DFT results

Bi2WO6 (space group Aea2) | the study of doping limits (r2SCAN, against HSE06's band edges) | n-type doping limit (E_CBM − E_F) -0.06 eV | p-type doping limit above the VBM 1.29 eV
Pb2TeS (space group R-3m) | the study of doping limits (r2SCAN+rVV10, against HSE06's band edges) | n-type doping limit (E_CBM − E_F) -0.086 eV | p-type doping limit above the VBM -0.19 eV
In3GaSb4 (space group I-42m) | the study of doping limits (r2SCAN+rVV10, against HSE06's band edges) | n-type doping limit (E_CBM − E_F) -0.60 eV | p-type doping limit above the VBM -0.73 eV | minimum of the electron and hole doping limits -0.73 eV
Li2Cu4S3 (space group C2/m) | the study of doping limits (r2SCAN, against HSE06's band edges) | n-type doping limit (E_CBM − E_F) 0.86 eV
Ag4CdGe2S7 (space group Cc) | the study of doping limits (r2SCAN+rVV10, against HSE06's band edges) | n-type doping limit (E_CBM − E_F) 0.71 eV | p-type doping limit above the VBM 0.50 eV
ZnBe3Te4 (space group P-43m) | the study of doping limits (r2SCAN+rVV10, against HSE06's band edges) | n-type doping limit (E_CBM − E_F) 0.806 eV | p-type doping limit above the VBM -0.82 eV
Ba2In5P5 (space group Pnma) | the study of doping limits (r2SCAN+rVV10, against HSE06's band edges) | n-type doping limit (E_CBM − E_F) 0.07 eV | p-type doping limit above the VBM -0.73 eV
KCuTe (space group P6_3/mmc) | the study of doping limits (r2SCAN, against HSE06's band edges) | n-type doping limit (E_CBM − E_F) 1.16 eV | p-type doping limit above the VBM -1.23 eV
BeCdSn2P4 (space group I-4) | the study of doping limits (r2SCAN, against HSE06's band edges) | n-type doping limit (E_CBM − E_F) 0.15 eV | p-type doping limit above the VBM 0.22 eV | minimum of the electron and hole doping limits 0.15 eV
MgCd7Te8 (space group F-43m) | the study of doping limits (r2SCAN+rVV10, against HSE06's band edges) | n-type doping limit (E_CBM − E_F) -0.17 eV | p-type doping limit above the VBM -0.04 eV | minimum of the electron and hole doping limits -0.17 eV
Na2ZnO2 (space group P2_1/c) | the study of doping limits (r2SCAN, against HSE06's band edges) | n-type doping limit (E_CBM − E_F) -0.34 eV | p-type doping limit above the VBM 0.51 eV
AgBi3S5 (space group C2/m) | the study of doping limits (r2SCAN, against HSE06's band edges) | n-type doping limit (E_CBM − E_F) 0.31 eV | p-type doping limit above the VBM 0.43 eV | higher of the two doping limits, each measured into the gap from its band edge 0.43 eV
AgIn2SbTe2 (space group I-4m2) | the study of doping limits (r2SCAN, against HSE06's band edges) | n-type doping limit (E_CBM − E_F) -0.41 eV | p-type doping limit above the VBM 0.17 eV | minimum of the electron and hole doping limits -0.41 eV
MgB4 (space group Pnma) | the study of doping limits (r2SCAN, against HSE06's band edges) | n-type doping limit (E_CBM − E_F) 0.14 eV | p-type doping limit above the VBM -1.90 eV | minimum of the electron and hole doping limits -1.90 eV
Ag2ZnGeTe4 (space group I-4) | the study of doping limits (r2SCAN, against HSE06's band edges) | n-type doping limit (E_CBM − E_F) 0.21 eV | p-type doping limit above the VBM -0.13 eV
Ga5As3Te3 (space group Pmm2) | the study of doping limits (r2SCAN, against HSE06's band edges) | n-type doping limit (E_CBM − E_F) 0.06 eV | p-type doping limit above the VBM -0.75 eV | higher of the two doping limits, each measured into the gap from its band edge 0.06 eV